Computed values

| formula | space group | functional | result |
|---|---|---|---|
| Sr3Bi2Te2S4 | R-3m | r²SCAN shifted to the HSE06 gap + SOC | computed onset above band gap 0.04 eV; onset of direct absorption at 10 per μm 1.63 eV; direct absorption at 589 nm 17 per μm; efficiency of an ideal solar cell 0.5 μm thick by direct absorption 20.5 % |
| SrY2Se4 | Cmcm | r²SCAN+rVV10 | elastic constant (C11) 116 GPa; elastic constant (C12) 38.1 GPa; elastic constant (C13) 32.6 GPa; elastic constant (C22) 90.0 GPa; elastic constant (C23) 46.3 GPa; elastic constant (C33) 91.1 GPa |
| CdRbGeAs2 | P-1 | r²SCAN+rVV10 | energy of formation -0.40 eV per atom |
| In2Pd2Mg3 | R-3m | r²SCAN | field gradient Vzz (Pd) 3.85 ×10²¹ V/m²; field gradient's asymmetry (Pd) 0.00; quadrupole coupling size (Pd) 61.5 MHz; highest NQR line (Pd) 18.4 MHz; field gradient Vzz (In) 14.6 ×10²¹ V/m²; field gradient's asymmetry (In) 0.00 |